Simulation summary

## AuAl (Pnma), (100) surface, 6.2 Å film
PBEsol results
surface energy σ: 1.26 J/m²

## Sc2BiO(001) surface (P4/nmm), 8.3 Å slab
SevenNet-l3i5 (machine-learned potential) results
surface energy σ: 0.64 J/m²

## Sc4SiPS2(100) surface (I-4m2), 13.1 Å slab
MACE-MPA-0 (machine-learned potential) results
surface energy σ: 0.73 J/m²

## SrMoNiP2(100) surface (I-4m2), 7.8 Å slab
BLYP results
remark: doubtful: it includes the strain energy of another functional's geometry
surface energy σ: 1.01 J/m²

## ZnTiO3(110) surface (Cmc2_1), 11.8 Å slab
r2SCAN results
surface energy σ: 1.15 J/m²

## Ta2W3Si10(001) surface (C2/m), 10.2 Å slab
WC results
remark: doubtful: it includes the strain energy of another functional's geometry
surface energy σ: 2.30 J/m²

## CdHgOSe(100) surface (Pca2_1), 6.7 Å slab
PBEsol results
surface energy σ: 0.32 J/m²

## SrCa2Ga2(100) surface (I4/mmm), 14.5 Å slab
r2SCAN results
surface energy σ: 0.55 J/m²

## ScZr2N3(10-10) surface (P-3m1), 8.3 Å slab
r2SCAN+SOC results
remark: doubtful: it includes the strain energy of another functional's geometry
surface energy σ: 3.15 J/m²

## ScPd7As2(100) surface (I4/mmm), 8.0 Å slab
HISS results
remark: doubtful: it includes the strain energy of another functional's geometry
surface energy σ: 1.20 J/m²

## Sc3RuCo2Sn3(10-10) surface (P-62m), 6.4 Å slab
r2SCAN results
remark: doubtful: it includes the strain energy of another functional's geometry
surface energy σ: 1.64 J/m²

## ZrRuPdGa(100) surface (I-4m2), 8.4 Å slab
HSE06 results
remark: doubtful: it includes the strain energy of another functional's geometry
surface energy σ: 2.00 J/m²

## MgSc2Zn(110) surface (P4mm), 4.4 Å slab
r2SCAN-L results
remark: doubtful: it includes the strain energy of another functional's geometry
surface energy σ: 1.05 J/m²

## RbRuF6 (R-3m), (11-20) surface, 3.9 Å film
PBEsol results
surface energy σ: 0.08 J/m²

## Hf5CN4(100) surface (C2/m), 18.5 Å slab
PBEsol results
surface energy σ: 2.84 J/m²

## MgHgTe2(110) surface (I-42d), 6.8 Å slab
PBEsol results
surface energy σ: 0.28 J/m²

## Sc4PdGa3(110) surface (P4/mmm), 7.0 Å slab
PBEsol results
surface energy σ: 1.41 J/m²

## InGa4As3Sb2(11-20) surface (R3m), 8.4 Å slab
PBEsol results
surface energy σ: 0.54 J/m²

## Ti6In2N(10-10) surface (P-3m1), 10.2 Å slab
PET-OMat-S (machine-learned potential) results
surface energy σ: 1.45 J/m²

## BaVS3(110) surface (C222_1), 5.7 Å slab
MACE-MPA-0 (machine-learned potential) results
surface energy σ: 0.29 J/m²

## AgCuAl2S4(100) surface (I-42m), 10.6 Å slab
r2SCAN results
surface energy σ: 1.23 J/m²

## PbCdSnTe3(100) surface (Imm2), 6.6 Å slab
PBEsol results
surface energy σ: 0.50 J/m²

## La6IrCo(10-10) surface (R-3), 5.9 Å slab
vdW-DF-C09 results
remark: doubtful: it includes the strain energy of another functional's geometry
surface energy σ: 0.81 J/m²

## Mg2ZrTi(110) surface (P4mm), 6.3 Å slab
PET-OMAD-S (machine-learned potential) results
surface energy σ: 1.24 J/m²